When ZrSe3 in #11 is calculated with HSE06+D3, the calculated E_g is 1.18 eV. In the lab, it shows an optical gap of 1.2 eV (ZrSe3 type, optical absorption).
When Mg2SnSiAs4 in #82 is calculated with hybrid DFT (HSE06), the calculated direct band gap is 1.832 eV and the reciprocal of the direction-averaged inverse hole effective mass is 0.290 mₑ.
When Sc4CS3 in #65 is calculated with hybrid DFT (HSE06), the compression modulus is 117 GPa.
We ran MS2 on Zr3SnO8 in #121 (remark: doubtful: it includes the strain energy of another functional's geometry) and found that its formation energy is -3.08 eV per atom.
We ran DFT (PBEsol) on Ba8Rh2AsP in P-1 and found that its D_calc is 4.262 g/cm³, its mean NN distance is 3.062 Å, its unit-cell edge length a is 8.027 Å, its length of lattice vector b is 9.086 Å, its c-axis length is 9.179 Å and its average distance between P and its 6 nearest neighbours is 3.124 Å.
We ran DFT (PBEsol) on a neutral Hf interstitial in Hf2NbAl in #63 (32-atom cell, μ_i = μ_i(pure element)) and found that its formation energy E_f is 4.54 eV.
We ran DFT (PBEsol) on the (110) surface plane of NbFe2In in #225 (slab thickness = 8.6 Å) and found that its density of states within about 0.2 eV of the Fermi energy is 0.962 states/eV per atom, its spin polarisation of the electronic states near the Fermi level is -49.43 % and its maximum site-projected spin moment is 1.958 Bohr magnetons.
We ran HISS on the (101) surface plane of Ti3Ru2Pt in #123 (slab thickness = 5.9 Å) and found that its vacuum work function is 3.53 eV.